Hf3ZrMoWN6 in R3 by r²SCAN+SOC -> density of states within about 0.4 eV of the Fermi level 0.389 states/eV per atom
Ta2Ti2PN3 in No. 139 by PBE+rVV10L -> density of states within about 0.4 eV of the Fermi level 0.511 states/eV per atom
Td-WTe2, I_Te center (site 1 of 4), 12.5% I substitution by LDA+SOC -> density of states within about 0.4 eV of the Fermi level 0.325 states/eV per atom
Mn2P2As3Br2Cl in Cm by vdW-DF-cx -> density of states within about 0.4 eV of the Fermi level 0.230 states/eV per atom, spin polarisation near the Fermi level 20.79 %, largest spin moment on one atom 4.052 μB
HfWN2 in No. 174 by r²SCAN -> density of states within about 0.4 eV of the Fermi level 0.132 states/eV per atom
Hf2ZrWO8 in No. 115 by PBE -> density of states within about 0.4 eV of the Fermi level 0.320 states/eV per atom, energy of mixing from Hf3WO8 and Zr3WO8 in the P-4m2 structure 2.155 meV/atom
Si2GeC in No. 115 by MS2 -> density of states within about 0.4 eV of the Fermi level 0.110 states/eV per atom
L12 Pt3In by PW91 -> density of states within about 0.4 eV of the Fermi level 0.657 states/eV per atom
NbSe2 in No. 194 by LDA -> density of states within about 0.4 eV of the Fermi level 0.595 states/eV per atom
HfVS4 in No. 164, Nb_Hf center, 1 out of 4 by PBE+D3(BJ) -> density of states within about 0.4 eV of the Fermi level 0.462 states/eV per atom, spin polarisation near the Fermi level 52.19 %, net spin moment of the cell 4.126 μB, largest spin moment on one atom 1.053 μB
HfZr2TiN4 in P2/m, S substituting for N (next to 2 Hf, 1 Ti and 3 Zr), 25% S by WC -> density of states within about 0.4 eV of the Fermi level 0.356 states/eV per atom
RuIr in P4/mmm by PBE -> density of states within about 0.4 eV of the Fermi level 0.965 states/eV per atom
WTaGeSi3 in No. 99 by PW91 -> density of states within about 0.4 eV of the Fermi level 0.238 states/eV per atom
InAlNSb in No. 160 by PBE -> density of states within about 0.4 eV of the Fermi level 0.247 states/eV per atom
Rb2SbCl6 in No. 225, O_i[0] center, 36-atom simulation cell by r²SCAN (remark: doubtful: the average over energy may be far from the value at the Fermi level itself, and can even change the other way) -> density of states within about 0.4 eV of the Fermi level 0.157 states/eV per atom
NiRh2S4 in Fd-3m by LDA (remark: doubtful: the average over energy may be far from the value at the Fermi level itself, and can even change the other way) -> density of states within about 0.4 eV of the Fermi level 0.625 states/eV per atom
Ti4NbN5 in No. 12 by PBE -> density of states within about 0.4 eV of the Fermi level 0.445 states/eV per atom
MoReS2Te2 in Imm2 by r²SCAN -> density of states within about 0.4 eV of the Fermi level 0.386 states/eV per atom
Cd2SSe in R-3m, neutral Se vacancy, 28-atom cell by r²SCAN -> density of states within about 0.4 eV of the Fermi level 0.127 states/eV per atom
Hf2NbN3 in No. 71, V_Hf[0] center, 30-atom simulation cell by PBEsol -> density of states within about 0.4 eV of the Fermi level 0.325 states/eV per atom
pyrite-type NiAs2 in Pa-3 by r²SCAN -> density of states within about 0.4 eV of the Fermi level 0.227 states/eV per atom, shear modulus (Hill average) 74.76 GPa, Young's modulus (Hill average) 187.4 GPa, elastic constant C11 279.4 GPa, elastic constant C12 50.11 GPa, elastic constant C44 55.78 GPa
AuInSn2 in No. 187 by WC -> density of states within about 0.4 eV of the Fermi level 0.447 states/eV per atom
HfTiSSe3 in No. 156, V_S[0] center, 24-atom simulation cell by vdW-DF-cx -> density of states within about 0.4 eV of the Fermi level 0.396 states/eV per atom
AlSb2BiTe5 in No. 156, Te_Bi[0] center, 36-atom simulation cell by LDA -> density of states within about 0.4 eV of the Fermi level 0.382 states/eV per atom